Simulation summary

Within HSE06 on r2SCAN geometries, a Ga atom (bonded to 4 O; 3.73 Å from the defect) at an O vacancy holding one H (charge -1; as H on metal; the missing O was bonded to 3 Ga; nearest metals Ga at 1.2 Å, Ga at 1.8 Å, Ga at 2.8 Å, Ga at 2.9 Å and Zn at 3.5 Å) in amorphous Ga-Zn-O with Ga:Zn = 2:1 (remark: such values missed their lab check; a learned potential made the glass; metals trap two of the electrons; the sign means little, as η is near 1) is found to have a quadrupole interaction constant C_Q of the ⁷¹Ga nucleus of 11.8 MHz. Within r2SCAN+rVV10, a surface In atom (bonded to 2 P, and to F and Cl of the adsorbate; 0.7 Å below the adsorbate-free surface's top heavy atom) beside reacted ClF3 (split into Cl (on In and P), 2 × F (on In) and F (on P)) on bare, unpassivated (110) InP (surface coverage 0.68 nm⁻²) (remark: other products may be lower) is found to have a shortest In–P bond length of 2.45 Å, a largest bond length d(In–P) of 2.46 Å, a length of the In-F bond to the adsorbed species of 2.09 Å and a length of the In-Cl bond to the adsorbed species of 2.73 Å.